Simulation summary

| formula | space group | system | functional | remark | result |
|---|---|---|---|---|---|
| ZnGaSnBi3 | Imm2, No. 44 | - | GGA-PBEsol | - | B_0 40 GPa |
| PdCu2Al3 | P4/mmm, No. 123 | under biaxial strain of -0.8% in the (001) plane | HSE06 hybrid DFT | - | electronic DOS in a window of about ±0.2 eV centered on the Fermi energy 0.161 states/eV per atom |
| CaMg6La | P-6m2, No. 187 | - | MACE-MPA-0 (machine-learned potential) | - | lowest zone-center optical phonon frequency (negative if imaginary) 48.27 cm^-1 |
| InSbF6 | C2/m | +1.5% uniaxial strain along [100] | GGA-PBEsol | doubtful | electron effective mass 0.52 m₀ |
| In5GaN5As | P3m1, No. 156 | - | PET-OMAD-S (machine-learned potential) | - | B_0 110 GPa |
| YNiCuZn | R3m, No. 160 | -1% [11-20] uniaxial strain | r2SCAN meta-GGA | - | average strain perpendicular to the loading direction 0.352 % |
| SrCuAsF | P4/nmm, No. 129 | - | GGA-PBEsol | - | electronic DOS in a window of about ±0.2 eV centered on the Fermi energy 0.364 states/eV per atom; shear modulus (VRH average) 31.79 GPa; Young's modulus (Voigt–Reuss–Hill average) 82.40 GPa; elastic modulus C11 126.0 GPa; elastic modulus C12 37.48 GPa; elastic modulus C13 53.26 GPa |
| C18H10Te4 | P-1 | - | rVV10 | - | B_0 18 GPa |
| MnPd5As | P4/mmm | -1% biaxial strain in the (001) plane | PET-OMat-S (machine-learned potential) | not the ground state | E_strain 1.716 meV atom⁻¹; mean biaxial stress (tension positive) -1.860 GPa |
| Co3Ni | R-3m, No. 166 | under biaxial strain of -3% in the (0001) plane | OFR2 | - | electronic DOS in a window of about ±0.2 eV centered on the Fermi energy 0.920 states/eV per atom; mean magnitude of the group velocity on the Fermi surface 3.514 10⁵ m/s; electron spin polarization in an energy window around E_F -69.41 %; largest atomic spin magnetic moment 1.661 μ_B |
| Mg3HgS4 | P-43m | - | optB88-vdW | - | B_0 57 GPa |
| MoN | P63/mmc | - | r2SCAN meta-GGA | - | electronic DOS in a window of about ±0.2 eV centered on the Fermi energy 0.361 states/eV per atom |
| NdNiAl2 | Cmcm | -1% uniaxial strain along [001] | PET-OMat-S (machine-learned potential) | - | E_strain 0.545 meV atom⁻¹; uniaxial stress (+ tensile, − compressive) -0.909 GPa |
| AuAgIn2 | P3m1, No. 156 | - | r²SCAN+rVV10 | - | calculated electronic band gap 0.00 eV |
| SbGa3N4 | Cm, No. 8 | - | PET-OMat-S (machine-learned potential) | - | lowest zone-center optical phonon frequency (negative if imaginary) 56.14 cm^-1 |
| SbNO | I212121, No. 24 | -4.5% [001] uniaxial strain | MS2 | - | hole conductivity effective mass (directional harmonic mean) 3.608 m₀ |